Calculated properties

Calculations on nitrogen vacancy near the interface of (0001)-oriented GaN with Al2O3 (GaN (0001) Ga-face against Al2O3, interface 1, 1.5 Å into GaN, site bonded to 4 Ga) with HISS (remark: one site in one model; the defect moves or rebonds away from this site; includes a wider rearrangement of the stack; the same calculation in HSE06 missed its lab check) yield a trap energy ET − EV for the +1/-1 transition, with respect to the GaN valence band of 3.90 eV. With HSE06, we obtain for a Ga dangling bond (backed by three N) with added H near the interface of SiO2 on the polar faces of GaN (0.7 Å inside GaN from interface 1, SiO2/GaN on the (0001) Ga face) (remark: one site in one model; a metastable level; a lower structure may be missing; the passivant doesn't stay bonded at the defect; the defect moves or rebonds away from this site; this method missed its lab check) a trap energy ET − EV for the +1/0 transition, with respect to the GaN valence band of 0.76 eV. With r2SCAN, we obtain for an N vacancy close to the Si3N4/GaN interface for the two polar orientations of GaN (amorphous Si3N4 on GaN(000-1) (N face), interface no. 2, 4.0 Å from the interface into the Si3N4, site with 3 Si nearest neighbours) (remark: one site in one model; not converged with the cell's size; the same calculation in HSE06 missed its lab check) a trap energy ET − EV for the +3/+1 transition, with respect to the GaN valence band of 1.23 eV. With HISS, we obtain for a near-interface interstitial H atom in the pseudomorphic Al0.25Ga0.75N-on-GaN(0001) stack (2.7 Å into the GaN from interface 1, the Ga face, (0001), of GaN against Al0.25Ga0.75N, bonded to 1 Ga + 1 N at charge +1, bonded to 3 Ga at charge -1) (remark: one site in one model; the same calculation in HSE06 missed its lab check) a trap energy ET − EV for the +1/-1 transition, with respect to the GaN valence band of 3.34 eV. Calculations on an N vacancy near the interface of pseudomorphic Al0.5Ga0.5N on GaN(0001) (6.2 Å into the GaN from interface 2, the N face, (000-1), of GaN against Al0.5Ga0.5N, at a site bonded to 4 Ga) with HISS (remark: one site in one model; the same calculation in HSE06 missed its lab check) yield a trap energy ET − EV for the +3/+1 transition, with respect to the GaN valence band of 0.87 eV, a trap energy ET − EV for the +1/0 transition, with respect to the GaN valence band of 3.62 eV and a trap energy ET − EV for the 0/-1 transition, with respect to the GaN valence band of 3.68 eV. With r2SCAN, we obtain for an O vacancy near the interface of HfO2 on GaN(0001) (2.5 Å into the amorphous HfO2 from interface 1, the Ga face, (0001), of GaN against HfO2, at a site bonded to 3 Hf) (remark: one site in one model; one charge is only metastable; the defect moves or rebonds away from this site; a lower structure may be missing; the same calculation in HSE06 missed its lab check) a trap energy ET − EV for the +2/0 transition, with respect to the GaN valence band of 2.74 eV. Calculations on a Ga dangling bond (backed by three N) near the interface of Al2SiO5 on GaN(0001) (0.8 Å into the GaN from interface 1, the Ga face, (0001), of GaN against Al2SiO5) with HSE06 (remark: one site in one model; this method failed its lab check on Si and SiC) yield a trap energy ET − EV for the +1/0 transition, with respect to the GaN valence band of 2.92 eV, an EC − Et (+1/0, GaN) of 0.29 eV, an ε(+1/0) − E_VBM, a-Al2SiO5 of 3.70 eV and an Ec − E(+1/0), amorphous Al2SiO5 of 2.01 eV.